[r2SCAN] Ta4SnC2As (P-6m2), neutral Sn-on-As antisite, 32-atom cell: density of states N(E) averaged over approximately EF ± 0.4 eV = 0.375 states/eV per atom
[MN12-SX] Pt2CuAl (P4/mmm): density of states N(E) averaged over approximately EF ± 0.4 eV = 0.169 states/eV per atom
[PBEsol] Sc9HfAl2 (P4/mmm): density of states N(E) averaged over approximately EF ± 0.4 eV = 1.276 states/eV per atom
[r2SCAN] Ba2CaTcO6 (I4/m): density of states N(E) averaged over approximately EF ± 0.4 eV = 0.533 states/eV per atom
[r2SCAN] CuAl7 (P4/mmm), Cu_Al^{×} center (site 3 of 4), 32-atom host supercell: density of states N(E) averaged over approximately EF ± 0.4 eV = 0.356 states/eV per atom
[WC] PdNi2S4 (I41/amd), Zn substituting for Ni, 1 in 8: density of states N(E) averaged over approximately EF ± 0.4 eV = 0.545 states/eV per atom
[WC] BaPdAg2In4 (R-3m), Fe_Pd center, sublattice concentration 1/4: density of states N(E) averaged over approximately EF ± 0.4 eV = 0.438 states/eV per atom, spin polarisation near the Fermi level = -3.62 %, highest spin moment of any atom = 2.318 μB
[r2SCAN+SOC] A15 Cr3Pt (Pm-3n): density of states N(E) averaged over approximately EF ± 0.4 eV = 1.322 states/eV per atom
[r2SCAN] cubic LaMn7O12, Ge_Mn center (4-fold site), sublattice concentration 1/14: density of states N(E) averaged over approximately EF ± 0.4 eV = 0.154 states/eV per atom, spin polarisation near the Fermi level = 99.95 %, net spin magnetisation per cell = 53 μB, highest spin moment of any atom = 3.643 μB
[r2SCAN+rVV10] YFeCo3B (P6/mmm): density of states N(E) averaged over approximately EF ± 0.4 eV = 0.690 states/eV per atom, spin polarisation near the Fermi level = -47.33 %, highest spin moment of any atom = 2.930 μB [lab value: ordered moment = 1.9 μB (for Fe, 300 K, 2c site, neutron diffraction)]
[HSE06] Sn3Ge4C (P3m1), V_Ge^{×} center (site 3 of 4), 32-atom host supercell: density of states N(E) averaged over approximately EF ± 0.4 eV = 0.206 states/eV per atom
[r2SCAN] MoP (P3m1), Nb_Mo center, sublattice concentration 1/18: density of states N(E) averaged over approximately EF ± 0.4 eV = 0.406 states/eV per atom
[PBEsol] cubic perovskite SrFeO3 (Pm-3m), Sn substituting for Fe, 1 in 7: density of states N(E) averaged over approximately EF ± 0.4 eV = 0.239 states/eV per atom, spin polarisation near the Fermi level = -32.82 %, net spin magnetisation per cell = 20.22 μB, highest spin moment of any atom = 2.644 μB
[PBEsol] TiCu2 (Cmcm), (100) surface, 7.9 Å film: density of states N(E) averaged over approximately EF ± 0.4 eV = 1.059 states/eV per atom
[PBEsol] Mo2Ru3Co2 (P3m1), Ni_Co center (site 4 of 4), dopant: Ni, 8.33%: density of states N(E) averaged over approximately EF ± 0.4 eV = 1.061 states/eV per atom, spin polarisation near the Fermi level = -8.07 %, net spin magnetisation per cell = 11.95 μB, highest spin moment of any atom = 1.598 μB
[r2SCAN] Sc3ZrGe2C2 (P3m1), Hf_Sc center (site 1 of 3), sublattice concentration 1/12: density of states N(E) averaged over approximately EF ± 0.4 eV = 0.247 states/eV per atom